First-principles data

| Crystal | Space group | experiment | Theory | E_form [eV atom⁻¹] |
|---|---|---|---|---|
| ScTi2B6 | R-3m | - | DFT (PBE) | -1.0 |
| HgZnS2 | P3m1 | - | DFT (PBEsol) | -0.5 |
| tetragonal TiCuAl | I4mm | - | DFT (PBEsol) | -0.3 |
| alpha-magnesium antimonide | - | formation enthalpy = -68.1 kcal/mol | DFT (PBE) | -0.4 |